{"compound": "Zr2ReRh", "space_group": "P4/mmm, tetragonal", "method": "LAK", "average DOS within approximately ±0.2 eV of the Fermi level [states/eV per atom]": 0.279}
{"compound": "ScAl5N6", "space_group": "P-4m2, tetragonal", "system": "biaxially strained by +0.8% in the (110) plane", "method": "GW (G0W0@r2SCAN)", "theoretical band-gap energy [eV]": 4.1}
{"compound": "Cu2SnS3", "space_group": "Imm2", "system": "-1% biaxial strain in the (001) plane", "method": "HSE06", "remark": "doubtful", "theoretical band-gap energy [eV]": 0.6}
{"compound": "Cs5CuAs2", "space_group": "R-3m, rhombohedral", "method": "r2SCAN", "direction-averaged hole mass m_h (harmonic mean) [mₑ]": 0.884, "largest normal-mode wavenumber at the simulation cell's Brillouin-zone center [1/cm]": 258.5}